With PBEsol on rescaled r²SCAN geometries, we obtain for the W-N pair (W on Al's site and interstitial N) in aluminium (Al) in Fm-3m (108-site supercell, pair separation 4.29 Å, 1 common host neighbor, N coordinated by 4 Al) (remark: not checked against measurements; takes r2SCAN's k-mesh correction, which is too large for this functional; the interaction reaches far, so further shells and periodic images may matter; may not be converged with the k-mesh) a pair binding energy (positive when binding is favorable) of 0.152 eV.
With HSE06+rVV10 on r²SCAN+rVV10 geometries, we obtain for one Y atom on free-standing monolayer 1H-MoS2 with one Mo vacancy (remark: the same calculation in r2SCAN+rVV10 missed its lab check) an Eb at the lowest-energy site, relative to the free atom (positive = bound) of 11.78 eV, a transition-state energy relative to the isolated atom, for passage through the sheet of -8.04 eV, a ΔE at the most stable site, relative to an adatom on the defect-free sheet of -9.19 eV and an ETS for penetration vs. adatom on the pristine sheet of -5.45 eV.
With DFT-r2SCAN, we obtain for the C-C pair (C off-centre on a vacant Ni site) in nickel monoaluminide (NiAl) in Pm-3m (CsCl-type lattice, supercell with 108 lattice sites, relaxed separation 3.62 Å, nominal site separation 4.96 Å, bridged by 1 host atom, 1 Ni and 4 Al in the coordination shell of each C) (remark: not checked against measurements; the lone C has another site of nearly the same energy; may include binding to the vacancy beside C) a pair binding energy (positive when binding is favorable) of -0.008 eV.
With HSE06+rVV10 on r²SCAN+rVV10 geometries, we obtain for Sr single atom on pristine 1T-phase PtS2 monolayer, free-standing (remark: the same calculation in r2SCAN+rVV10 missed its lab check) an Eb at the lowest-energy site, relative to the free atom (positive = bound) of 3.07 eV and a transition-state energy relative to the isolated atom, for passage through the sheet of 1.31 eV.
Calculations on one Na atom on free-standing monolayer h-BN with a six-atom hole (one ring) whose 6 rim atoms each carry one H with rev-vdW-DF2 on r²SCAN+rVV10 geometries (remark: the same calculation in r2SCAN+rVV10 missed its lab check) yield an Eb at the lowest-energy site, relative to the free atom (positive = bound) of 0.16 eV, a transition-state energy relative to the isolated atom, for passage through the sheet of 1.01 eV, a ΔE at the most stable site, relative to an adatom on the defect-free sheet of -0.01 eV and an ETS for penetration vs. adatom on the pristine sheet of 1.16 eV.
Calculations on isolated Rh atom on substrate-free 1H-MoTe2 single layer with a through-thickness Te divacancy, one Te atom missing from each face at the same lateral site with r²SCAN+rVV10 (remark: this method missed its lab check) yield an Eb at the lowest-energy site, relative to the free atom (positive = bound) of 4.94 eV, a transition-state energy relative to the isolated atom, for passage through the sheet of -4.44 eV, an energy relative to bulk Rh at its deepest site of 0.85 eV, an energy at the through-sheet saddle point with respect to bulk rhodium of 1.35 eV, a ΔE at the most stable site, relative to an adatom on the defect-free sheet of -1.87 eV and an ETS for penetration vs. adatom on the pristine sheet of -1.36 eV.
With HSE06+rVV10 on r²SCAN+rVV10 geometries, we obtain for Y adatom on free-standing tetravacancy graphene (missing one C and its 3 nearest neighbours) (remark: the same calculation in r2SCAN+rVV10 missed its lab check) an Eb at the lowest-energy site, relative to the free atom (positive = bound) of 5.90 eV, a transition-state energy relative to the isolated atom, for passage through the sheet of -4.85 eV, a ΔE at the most stable site, relative to an adatom on the defect-free sheet of -4.21 eV and an ETS for penetration vs. adatom on the pristine sheet of -3.16 eV.
Calculations on the Mn-C pair (Mn on Cu's site and interstitial C) in copper (Cu) in Fm-3m (108-site supercell, pair separation 4.05 Å, 1 common host neighbor, C coordinated by 6 Cu) with RPBE on rescaled r²SCAN geometries (remark: not checked against measurements) yield a pair binding energy (positive when binding is favorable) of 0.013 eV.
With RPBE on r²SCAN+rVV10 geometries, we obtain for Na single atom + V_S(top) in free-standing 1T-HfS2 monolayer (remark: the same calculation in r2SCAN+rVV10 missed its lab check; a site away from the opening is lower) an Eb at the lowest-energy site, relative to the free atom (positive = bound) of 1.71 eV and a ΔE at the most stable site, relative to an adatom on the defect-free sheet of 0.32 eV.
Calculations on one Cu adatom on free-standing monolayer 1H-MoS2 with a 21.8° pentagon-heptagon tilt boundary containing Mo-Mo bonds with RPBE on r²SCAN+rVV10 geometries (remark: the same calculation in r2SCAN+rVV10 missed its lab check) yield an Eb at the lowest-energy site, relative to the free atom (positive = bound) of 2.59 eV, a transition-state energy relative to the isolated atom, for passage through the sheet of -1.32 eV, a ΔE at the most stable site, relative to an adatom on the defect-free sheet of -1.82 eV and an ETS for penetration vs. adatom on the pristine sheet of -0.54 eV.
Calculations on K single atom + V_S(top) in free-standing 1T-TiS2 monolayer with rev-vdW-DF2 on r²SCAN+rVV10 geometries (remark: the same calculation in r2SCAN+rVV10 missed its lab check) yield an Eb at the lowest-energy site, relative to the free atom (positive = bound) of 3.08 eV, a transition-state energy relative to the isolated atom, for passage through the sheet of 1.30 eV, a ΔE at the most stable site, relative to an adatom on the defect-free sheet of 0.12 eV and an ETS for penetration vs. adatom on the pristine sheet of 4.50 eV.
Calculations on single Al atom on free-standing ML 1T-HfSe2 with a top-bottom Se vacancy pair at the shortest possible separation with r²SCAN+rVV10 (remark: this method missed its lab check; the empty opening is metastable) yield an Eb at the lowest-energy site, relative to the free atom (positive = bound) of 3.03 eV, a transition-state energy relative to the isolated atom, for passage through the sheet of -2.47 eV, an energy relative to bulk Al at its deepest site of 0.71 eV, an energy at the through-sheet saddle point with respect to bulk aluminum of 1.27 eV, a ΔE at the most stable site, relative to an adatom on the defect-free sheet of -0.76 eV and an ETS for penetration vs. adatom on the pristine sheet of -0.20 eV.
With HSE06+rVV10 on r²SCAN+rVV10 geometries, we obtain for one Rh atom on free-standing monolayer h-BN with a 21.8° tilt boundary of pentagons and heptagons, with N-N bonds (remark: the same calculation in r2SCAN+rVV10 missed its lab check) an Eb at the lowest-energy site, relative to the free atom (positive = bound) of 1.27 eV and a ΔE at the most stable site, relative to an adatom on the defect-free sheet of -0.31 eV.
Calculations on single Cd atom on free-standing graphene with a six-atom vacancy (one ring removed) whose 6 edge atoms are substituted by O with RPBE on r²SCAN+rVV10 geometries (remark: the same calculation in r2SCAN+rVV10 missed its lab check) yield an Eb at the lowest-energy site, relative to the free atom (positive = bound) of -0.14 eV, a transition-state energy relative to the isolated atom, for passage through the sheet of 1.29 eV, a ΔE at the most stable site, relative to an adatom on the defect-free sheet of 0.02 eV and an ETS for penetration vs. adatom on the pristine sheet of 1.17 eV.
With rev-vdW-DF2 on r²SCAN+rVV10 geometries, we obtain for isolated Sn atom on defective free-standing ML 1H-MoS2 (one V_S, upper S sublayer) (remark: the same calculation in r2SCAN+rVV10 missed its lab check) an Eb at the lowest-energy site, relative to the free atom (positive = bound) of 3.33 eV, a transition-state energy relative to the isolated atom, for passage through the sheet of 3.81 eV, a ΔE at the most stable site, relative to an adatom on the defect-free sheet of -2.12 eV and an ETS for penetration vs. adatom on the pristine sheet of 5.02 eV.
With r²SCAN+rVV10, we obtain for single Fe atom on freestanding monolayer 1H-WS2 with one W and three adjacent S atoms removed from the upper face (remark: this method missed its lab check) an Eb at the lowest-energy site, relative to the free atom (positive = bound) of 5.41 eV, an energy relative to bulk Fe at its deepest site of -0.53 eV and a ΔE at the most stable site, relative to an adatom on the defect-free sheet of -3.76 eV.
Calculations on Li single atom on defective free-standing 1H-MoSe2 monolayer with a seven-atom vacancy (1 Mo + its 6 Se neighbours) with RPBE on r²SCAN+rVV10 geometries (remark: the same calculation in r2SCAN+rVV10 missed its lab check; the empty opening is metastable) yield an Eb at the lowest-energy site, relative to the free atom (positive = bound) of 3.01 eV and a ΔE at the most stable site, relative to an adatom on the defect-free sheet of -1.93 eV.
Calculations on one Pd adatom on unsupported monolayer 1H-MoS2 with both S sites of one vertical column occupied by O with r²SCAN+rVV10 (remark: this method missed its lab check; a site away from the opening is lower) yield an Eb at the lowest-energy site, relative to the free atom (positive = bound) of 2.38 eV, an energy relative to bulk Pd at its deepest site of 2.06 eV and a ΔE at the most stable site, relative to an adatom on the defect-free sheet of 0.27 eV.
With rev-vdW-DF2 on r²SCAN+rVV10 geometries, we obtain for Ta single atom on pristine 1T-phase SnS2 monolayer, free-standing (remark: the same calculation in r2SCAN+rVV10 missed its lab check; may not be converged; a lower state that displaces an atom of the sheet isn't counted) an Eb at the lowest-energy site, relative to the free atom (positive = bound) of 9.51 eV.
Calculations on one Cu atom on free-standing monolayer 1H-MoSe2 with a vacancy of one Mo and three of its Se neighbours (cut from the upper face) with HSE06+rVV10 on r²SCAN+rVV10 geometries (remark: the same calculation in r2SCAN+rVV10 missed its lab check) yield an Eb at the lowest-energy site, relative to the free atom (positive = bound) of 3.61 eV, a transition-state energy relative to the isolated atom, for passage through the sheet of -3.60 eV, a ΔE at the most stable site, relative to an adatom on the defect-free sheet of -2.35 eV and an ETS for penetration vs. adatom on the pristine sheet of -2.34 eV.
Calculations on one Al atom on defective free-standing monolayer 1H-MoS2 (a single V_S in the upper face) under 2% biaxial tension with HSE06+rVV10 on r²SCAN+rVV10 geometries (remark: the same calculation in r2SCAN+rVV10 missed its lab check) yield an Eb at the lowest-energy site, relative to the free atom (positive = bound) of 3.51 eV, a transition-state energy relative to the isolated atom, for passage through the sheet of -0.57 eV, a ΔE at the most stable site, relative to an adatom on the defect-free sheet of -1.48 eV and an ETS for penetration vs. adatom on the pristine sheet of 1.46 eV.
With RPBE on r²SCAN+rVV10 geometries, we obtain for one Au adatom on freestanding intact graphene with the in-plane lattice expanded by 4% biaxially (remark: the same calculation in r2SCAN+rVV10 missed its lab check) an Eb at the lowest-energy site, relative to the free atom (positive = bound) of -0.16 eV and a transition-state energy relative to the isolated atom, for passage through the sheet of 9.55 eV.
Calculations on isolated Ga atom on substrate-free 1H-MoSe2 single layer with a through-thickness Se divacancy, one Se atom missing from each face at the same lateral site with HSE06+rVV10 on r²SCAN+rVV10 geometries (remark: the same calculation in r2SCAN+rVV10 missed its lab check) yield an Eb at the lowest-energy site, relative to the free atom (positive = bound) of 2.64 eV, a transition-state energy relative to the isolated atom, for passage through the sheet of -0.86 eV, a ΔE at the most stable site, relative to an adatom on the defect-free sheet of -1.29 eV and an ETS for penetration vs. adatom on the pristine sheet of 0.49 eV.
With r²SCAN+rVV10, we obtain for one Au atom on suspended single-layer h-BN with a double vacancy (remark: this method missed its lab check) an Eb at the lowest-energy site, relative to the free atom (positive = bound) of 6.04 eV, a transition-state energy relative to the isolated atom, for passage through the sheet of -5.91 eV, an energy relative to bulk Au at its deepest site of -2.22 eV, an energy at the through-sheet saddle point with respect to bulk gold of -2.10 eV, a ΔE at the most stable site, relative to an adatom on the defect-free sheet of -5.49 eV and an ETS for penetration vs. adatom on the pristine sheet of -5.37 eV.